Simulation summary

We ran DD-PBE0 on HSE06 geometries on Al on Si's site next to interstitial F in α-quartz SiO2 (P3221) (charge +1, spin 1/2, about C1 symmetry, nucleus: O with 1 Si at 1.66 Å and 1 Al at 1.74 Å, with the most spin) (remark: a lower, rearranged state exists; HSE06, which gave the structure, may spread the hole too far; the sign means little, as η is near 1) and found that its quadrupole coupling eQVzz/h of ¹⁷O is -12.0 MHz.
We ran DD-PBE0 on HSE06 geometries on a B interstitial defect in m-HfO2 (charge +2, spin 1/2, about C1 symmetry, nucleus: O with 1 B at 1.44 Å and 3 Hf at 2.20 to 2.31 Å, 1.44 Å from the atom with the most spin) (remark: this charge is never the stable one; the sign means little, as η is near 1) and found that its quadrupole coupling eQVzz/h of ¹⁷O is -3.63 MHz.